DFT results

Q: What does DFT-HSE06 give for SrPtH3 (space group C2/c)?
A: The calculated minimum direct energy gap is 2.38 eV, the calculated band gap with SOC is 2.07 eV and the calculated smallest same-k valence-to-conduction gap with SOC is 2.23 eV.

Task: estimate the DFT-r2SCAN result for Ba3LaZnWReO12 (space group R3m).
Answer: calculated minimum direct energy gap 2.67 eV and calculated band gap with SOC 2.55 eV

Task: estimate the DFT-HSE06 result for RaSrTe2 (space group R-3m).
Answer: calculated minimum direct energy gap 2.95 eV, calculated band gap with SOC 2.13 eV and calculated smallest same-k valence-to-conduction gap with SOC 2.66 eV

Task: estimate the DFT-HSE06 result for AcRh(AsO4)2 (space group C2/m).
Answer: calculated minimum direct energy gap 3.47 eV, calculated band gap with SOC 3.38 eV and calculated smallest same-k valence-to-conduction gap with SOC 3.48 eV

Q: What does DFT-HSE06 give for Mg5CdS6 (space group C2/m)?
A: The calculated minimum direct energy gap is 3.08 eV and the calculated band gap with SOC is 3.06 eV.

Task: estimate the DFT-HSE06 result for KNa2Cl3 (space group P-3m1).
Answer: calculated minimum direct energy gap 6.43 eV and calculated band gap with SOC 6.40 eV

Task: estimate the r2SCAN+rVV10 result for C10H7ClO (space group Pna2_1).
Answer: calculated minimum direct energy gap 2.70 eV

Task: estimate the DFT-HSE06 result for Ra2NpN3 (space group Cmme).
Answer: calculated minimum direct energy gap 1.07 eV

Q: What does DFT-HSE06 give for 1T-ZrS2 (space group P-3m1)?
A: The calculated minimum direct energy gap is 2.39 eV and the calculated band gap with SOC is 1.66 eV.
Experimentally, it has a band gap of 1.7 eV.

Task: estimate the DFT-HSE06 result for Rb2K3IrO6 (space group C2/m).
Answer: calculated minimum direct energy gap 1.37 eV

Task: estimate the DFT-HSE06 result for TlIrCl6 (space group C2).
Answer: calculated minimum direct energy gap 2.29 eV, calculated band gap with SOC 2.06 eV and calculated smallest same-k valence-to-conduction gap with SOC 2.12 eV

Q: What does DFT-HSE06 give for Pb3(IO3)2Cl4 (space group C2/c)?
A: The calculated minimum direct energy gap is 4.42 eV, the calculated band gap with SOC is 4.04 eV and the calculated smallest same-k valence-to-conduction gap with SOC is 4.08 eV.

Task: estimate the DFT-HSE06 result for Ba2InPbP (space group P2_1/m).
Answer: calculated minimum direct energy gap 0.55 eV, calculated band gap with SOC 0.13 eV and calculated smallest same-k valence-to-conduction gap with SOC 0.56 eV

Q: What does DFT-HSE06 give for RbIn2TiI6 (space group P1)?
A: The calculated minimum direct energy gap is 1.72 eV and the calculated band gap with SOC is 1.59 eV.

Q: What does r2SCAN+rVV10 give for C12H18Cl4N2 (space group P-1)?
A: The calculated minimum direct energy gap is 3.69 eV.

Task: estimate the DFT-HSE06 result for MnNpO4(OH)2 (space group P-1).
Answer: calculated minimum direct energy gap 2.22 eV